Ag(100)|MgO|NiO|NiO at −0.5% strain
functional: VASP (PBE+U)
work function (WF): 3.56 eV
ΔE_ord: 52.1 meV
ideal work of separation: 0.365 J/m2